Simulation summary

Crystal	Symmetry	Case	Theory	Remark	Result
ZrCuSiAs-type LaMnAsO	P4/nmm	at 600 K	DFT (r2SCAN)	-	phonon frequency at which cumulative κ<sub>lat</sub> reaches 50% of the total 63 cm⁻¹; phonon frequency at which cumulative κ<sub>lat</sub> reaches 90% of the total 221 cm⁻¹
TiSb(PO<sub>4</sub>)<sub>3</sub>	R3c	-	DFT (r2SCAN)	signs depend on the cell's orientation	second-order NLO tensor element d<sub>33</sub> 2.78 pm/V; second-order NLO tensor element d<sub>22</sub> -1.76 pm/V; second-order NLO tensor element d<sub>31</sub> -1.25 pm/V
Rb<sub>2</sub>Mg(H<sub>2</sub>P<sub>2</sub>O<sub>7</sub>)<sub>2</sub>·2H<sub>2</sub>O	P-1	-	DFT (r2SCAN)	-	shortest H–O distance 0.98 Å; shortest P–O distance 1.50 Å; shortest Mg–O distance 2.04 Å; shortest Rb–O distance 2.90 Å
LaCu<sub>2</sub>Ge<sub>2</sub>	I4/mmm	-	DFT (r2SCAN)	-	a-axis plasma energy 4.9 eV; Drude plasma energy ħω_p in the c direction 5.4 eV
Na3NpO4(OH)2	Fdd2	-	DFT (r2SCAN)	-	wavenumber ν̃ of the most intense IR line 675 cm⁻¹; intensity of the strongest IR band 1262 km/mol; total infrared absorption intensity 5863 km/mol; largest ω<sub>LO</sub> among the polar modes 3665 cm⁻¹
hafnium disulfide	R-3m	-	DFT (r2SCAN)	-	fixed-lattice dE_VBM/dT at 300 K 0.12 meV/K; shift of the valence band top due to zero-point vibrations in a fixed cell 64 meV; valence band edge shift at 300 K (fixed lattice) 82 meV
RbCr3S5	C2/m	-	DFT (r2SCAN)	-	net magnetic moment μ 0.00 μ_B/atom
CuSeO<sub>4</sub>·H<sub>2</sub>O	P-1	300 K	DFT (r2SCAN)	-	median v<sub>g</sub> of heat-carrying phonons along the direction of lowest κ 1.3 km s⁻¹; median phonon scattering time for heat-carrying modes in the direction of poorest heat conduction 6.3 ps
tungsten diselenide	P-6m2	-	HSE06 + SOC	-	undoped electrical conductivity over relaxation time along the a axis at 900 K 0.0019 ×10¹⁸ per Ω m s
yttrium(III) telluride	C2/m	300 K	r2SCAN+rVV10	-	median mean free path of heat-carrying phonons 52 nm; median speed of heat-carrying phonons 1.7 km s⁻¹; κ-weighted median phonon relaxation time 24 ps
LaNiSn2	Cmcm	-	DFT (r2SCAN)	-	zero-point volume expansion 0.35 % of volume; equilibrium volume at 300 K 23.83 Å^3/atom; density ρ at T = 300 K 7.58 g/cm3; bulk modulus without zero-point or thermal effects 82 GPa; B(0 K) 80 GPa; B(300 K) 78 GPa
MgCoSiO4	Pnma	-	r2SCAN+U	without LO-TO splitting	maximum zone-center phonon frequency (no LO-TO splitting) 954 cm⁻¹